We ran ωB97M-V//ωB97X-D3(BJ) on gaseous W(CO)5(NMe3)⁺ (cation of: pentacarbonyl(trimethylamine)tungsten) and found that its multiplicity of the most stable spin state is 2.

When gaseous MoCpBr(CO)2 is calculated with ωB97M-V//ωB97X-D3(BJ), the lowest-energy spin multiplicity is 1.

We ran ωB97M-V//ωB97X-D3(BJ) on gaseous VEt4⁻ (anion of: tetraethylvanadium) and found that its multiplicity of the most stable spin state is 3.

We ran ωB97M-V//ωB97X-D3(BJ) on gaseous Mo(OH)3Cl2 and found that its lowest-energy spin multiplicity is 2.

We ran ωB97M-V//ωB97X-D3(BJ) on gaseous Fe(OAc)3 (name: tris(acetato)iron) and found that its multiplicity of the most stable spin state is 6.

When gaseous Rh(OH)2Cl is calculated with ωB97M-V//ωB97X-D3(BJ), the lowest-energy spin multiplicity is 1.

We ran ωB97M-V//ωB97X-D3(BJ) on gaseous MoO(NH2NH)Cl2 and found that its lowest-energy spin multiplicity is 2.